Simulation summary

We ran GGA-PBEsol on 3-atom Al nucleus on H-terminated Si(111) (1 H per top Si) (minimum-energy configuration found, non-reacted with the surface) (remark: the same calculation in r2SCAN+rVV10 missed its lab check; rests on an intact structure that is metastable against reacting with the surface; the flat form may be barely stable, or a saddle; the flat form isn't level) and found that its cluster binding energy per atom vs. separated adatoms on the surface (positive = bound) is 0.52 eV, its reaction energy for cluster(N) → cluster(N−1) + isolated adatom, all adsorbed is 0.84 eV, its E<sub>form</sub> per atom (vs. bulk metal) is 1.92 eV and its binding energy per atom relative to free atoms (positive = bound) is 1.88 eV.
When a 4-atom Mo cluster on bare AlN(10-10) (lowest form found, unreacted with the surface) is calculated with rev-vdW-DF2 (remark: the same calculation in r2SCAN+rVV10 missed its lab check; the flat form isn't level), the cluster binding energy per atom vs. separated adatoms on the surface (positive = bound) is 1.80 eV, the reaction energy for cluster(N) → cluster(N−1) + isolated adatom, all adsorbed is 2.23 eV, the E<sub>form</sub> per atom (vs. bulk metal) is 2.20 eV, the binding energy per atom relative to free atoms (positive = bound) is 4.56 eV and the E_2 + E_2 − E<sub>N</sub> (adsorbed clusters, N the total number of atoms) is 1.49 eV.
When the Cu_3 cluster on fluorinated α-Al<sub>2</sub>O<sub>3</sub>(0001) (15.3 bridging F/nm²) (minimum-energy configuration found, non-reacted with the surface) is calculated with r²SCAN+rVV10 (remark: this method missed its lab check), the cluster binding energy per atom vs. separated adatoms on the surface (positive = bound) is 1.36 eV, the reaction energy for cluster(N) → cluster(N−1) + isolated adatom, all adsorbed is 1.72 eV, the E<sub>form</sub> per atom (vs. bulk metal) is 2.63 eV and the binding energy per atom relative to free atoms (positive = bound) is 1.50 eV.
When Ta 2-atom cluster on α-cristobalite SiO<sub>2</sub>(101) with 4.9 F per square nanometre (minimum-energy configuration found, non-reacted with the surface) is calculated with r²SCAN+rVV10 (remark: this method missed its lab check; rests on an intact structure that is metastable against reacting with the surface), the cluster binding energy per atom vs. separated adatoms on the surface (positive = bound) is 2.77 eV, the reaction energy for cluster(N) → cluster(N−1) + isolated adatom, all adsorbed is 5.54 eV, the E<sub>form</sub> per atom (vs. bulk metal) is 5.31 eV and the binding energy per atom relative to free atoms (positive = bound) is 3.00 eV.
When a 6-atom Bi cluster on Ti(0001) (lowest form found, unreacted with the surface) is calculated with r²SCAN+rVV10 (remark: this method missed its lab check; a larger cell may hold a lower, longer shape; the slab's magnetism may be an artefact), the cluster binding energy per atom vs. separated adatoms on the surface (positive = bound) is -0.05 eV, the reaction energy for cluster(N) → cluster(N−1) + isolated adatom, all adsorbed is -0.26 eV and the binding energy per atom relative to free atoms (positive = bound) is 4.04 eV.
When Ni_6 cluster on the clean W-terminated WC(0001) surface (minimum-energy configuration found, non-reacted with the surface) is calculated with RPBE (remark: the same calculation in r2SCAN+rVV10 missed its lab check; a larger cell may hold a lower, longer shape), the cluster binding energy per atom vs. separated adatoms on the surface (positive = bound) is 0.19 eV, the reaction energy for cluster(N) → cluster(N−1) + isolated adatom, all adsorbed is 0.34 eV, the E<sub>form</sub> per atom (vs. bulk metal) is -0.17 eV, the binding energy per atom relative to free atoms (positive = bound) is 4.30 eV, the E_4 + E_2 − E<sub>N</sub> (adsorbed clusters, N the total number of atoms) is 0.58 eV and the E_3 + E_3 − E<sub>N</sub> (adsorbed clusters, N the total number of atoms) is 0.45 eV.
When cluster of 3 Cu atoms on Al(111) (minimum-energy configuration found, non-reacted with the surface) is calculated with r²SCAN+rVV10 (remark: this method missed its lab check), the cluster binding energy per atom vs. separated adatoms on the surface (positive = bound) is 0.43 eV, the reaction energy for cluster(N) → cluster(N−1) + isolated adatom, all adsorbed is 0.81 eV, the E<sub>form</sub> per atom (vs. bulk metal) is 0.63 eV and the binding energy per atom relative to free atoms (positive = bound) is 3.51 eV.
We ran HSE06+D3(BJ)//r²SCAN+rVV10 on the clean GaN(10-10) surface with an adsorbed Ag_6 cluster (minimum-energy configuration found, non-reacted with the surface) (remark: the same calculation in r2SCAN+rVV10 missed its lab check; a larger cell may hold a lower, longer shape) and found that its cluster binding energy per atom vs. separated adatoms on the surface (positive = bound) is 0.71 eV, its binding energy per atom relative to free atoms (positive = bound) is 2.23 eV and its E_4 + E_2 − E<sub>N</sub> (adsorbed clusters, N the total number of atoms) is 0.55 eV.
We ran r²SCAN+rVV10 on the clean TiN(100) surface with an adsorbed Pt_4 cluster (minimum-energy configuration found, non-reacted with the surface) (remark: this method missed its lab check; a larger cell may hold a lower, longer shape) and found that its cluster binding energy per atom vs. separated adatoms on the surface (positive = bound) is 0.71 eV, its reaction energy for cluster(N) → cluster(N−1) + isolated adatom, all adsorbed is 0.96 eV, its E<sub>form</sub> per atom (vs. bulk metal) is 1.11 eV, its binding energy per atom relative to free atoms (positive = bound) is 5.00 eV and its E_2 + E_2 − E<sub>N</sub> (adsorbed clusters, N the total number of atoms) is 1.53 eV.
We ran rev-vdW-DF2 on a supported Au_4 cluster on a graphene sheet (minimum-energy configuration found, non-reacted with the surface) (remark: the same calculation in r2SCAN+rVV10 missed its lab check) and found that its cluster binding energy per atom vs. separated adatoms on the surface (positive = bound) is 1.47 eV, its reaction energy for cluster(N) → cluster(N−1) + isolated adatom, all adsorbed is 2.38 eV, its E<sub>form</sub> per atom (vs. bulk metal) is 1.52 eV, its binding energy per atom relative to free atoms (positive = bound) is 1.85 eV and its E_2 + E_2 − E<sub>N</sub> (adsorbed clusters, N the total number of atoms) is 1.07 eV.
When Mo3 adsorbed on single-layer 1T-SnS<sub>2</sub> (minimum-energy configuration found, non-reacted with the surface) is calculated with r²SCAN+rVV10 (remark: this method missed its lab check; a much lower form may have been missed; rests on an intact structure that is metastable against reacting with the surface; the flat form isn't level), the cluster binding energy per atom vs. separated adatoms on the surface (positive = bound) is -0.30 eV, the reaction energy for cluster(N) → cluster(N−1) + isolated adatom, all adsorbed is 0.17 eV, the E<sub>form</sub> per atom (vs. bulk metal) is 2.52 eV and the binding energy per atom relative to free atoms (positive = bound) is 3.47 eV.
We ran RPBE on a 3-atom Mo cluster on bare C54-TiSi2(001) (lowest form found, unreacted with the surface) (remark: the same calculation in r2SCAN+rVV10 missed its lab check; rests on an intact structure that is metastable against reacting with the surface; the thin slab distorts; the surface is metastable, as it has a lower form) and found that its cluster binding energy per atom vs. separated adatoms on the surface (positive = bound) is 0.53 eV, its reaction energy for cluster(N) → cluster(N−1) + isolated adatom, all adsorbed is 0.89 eV, its E<sub>form</sub> per atom (vs. bulk metal) is 1.31 eV and its binding energy per atom relative to free atoms (positive = bound) is 4.34 eV.